{"formula": "AgBGeO₄", "sg": "I-4", "case": "neutral Ag-site vacancy, 28-atom simulation cell", "xc": "r2SCAN", "average outward displacement of the defect's nearest neighbors [angstrom]": 0.010, "largest host-atom relaxation distance [angstrom]": 0.045}
{"formula": "Ca₂NI", "sg": "P6₃/mmc", "case": "neutral I-site vacancy, 32-atom simulation cell", "xc": "r2SCAN", "average outward displacement of the defect's nearest neighbors [angstrom]": -0.032, "largest host-atom relaxation distance [angstrom]": 0.032}
{"formula": "KMnCl₃", "sg": "P2₁/m", "case": "neutral K-site vacancy, 30-atom simulation cell", "xc": "r2SCAN", "remark": "not the ground state", "average outward displacement of the defect's nearest neighbors [angstrom]": 0.166, "largest host-atom relaxation distance [angstrom]": 0.501}
{"formula": "ordered NbWS₁.₅Se₂.₅", "sg": "Pm", "case": "neutral Se-site vacancy (site 3 of 5), 24-atom simulation cell", "xc": "r2SCAN+D3(BJ)", "average outward displacement of the defect's nearest neighbors [angstrom]": -0.154, "largest host-atom relaxation distance [angstrom]": 0.207}
{"formula": "Zr3Ta2Ti3Si8", "sg": "Pm", "case": "neutral Zr vacancy (site 1 of 3), 32-atom cell", "xc": "r2SCAN", "average outward displacement of the defect's nearest neighbors [angstrom]": -0.060, "largest host-atom relaxation distance [angstrom]": 0.094}
{"formula": "ThCdNAs", "sg": "R-3m", "case": "neutral Cd vacancy, 32-atom cell", "xc": "r2SCAN", "average outward displacement of the defect's nearest neighbors [angstrom]": -0.170, "largest host-atom relaxation distance [angstrom]": 0.267}
{"formula": "ordered Hf₀.₅Ti₀.₅PtSe₄", "sg": "P2/m", "case": "neutral Pt-site vacancy (site 1 of 2), 24-atom simulation cell", "xc": "r2SCAN+D3(BJ)", "average outward displacement of the defect's nearest neighbors [angstrom]": -0.127, "largest host-atom relaxation distance [angstrom]": 0.611}
{"formula": "Mg₂YCu₉", "sg": "C2/m", "case": "neutral Mg-site vacancy, 36-atom simulation cell", "xc": "r2SCAN", "average outward displacement of the defect's nearest neighbors [angstrom]": -0.009, "largest host-atom relaxation distance [angstrom]": 0.162}
{"formula": "Mg₇InSn₂", "sg": "I4/mmm", "case": "neutral Mg-on-Sn antisite defect, 30-atom simulation cell", "xc": "r2SCAN", "average outward displacement of the defect's nearest neighbors [angstrom]": -0.031, "largest host-atom relaxation distance [angstrom]": 0.168}
{"formula": "Sc₆NiGa₂", "sg": "P-62m", "case": "neutral Ga-on-Sc antisite defect (13-fold site), 27-atom simulation cell", "xc": "r2SCAN", "average outward displacement of the defect's nearest neighbors [angstrom]": -0.016, "largest host-atom relaxation distance [angstrom]": 0.119}
{"formula": "ScNbPt2Sn2", "sg": "Pmn21", "case": "neutral Sn-on-Pt antisite (next to 1 Nb, 3 Sc and 4 Sn), 24-atom cell", "xc": "r2SCAN", "average outward displacement of the defect's nearest neighbors [angstrom]": 0.129, "largest host-atom relaxation distance [angstrom]": 0.426}
{"formula": "Ge₂Bi₂STe₄", "sg": "R3m", "case": "neutral Te-site vacancy (next to 3 Ge), 36-atom simulation cell", "xc": "r2SCAN+rVV10", "average outward displacement of the defect's nearest neighbors [angstrom]": 0.078, "largest host-atom relaxation distance [angstrom]": 0.407}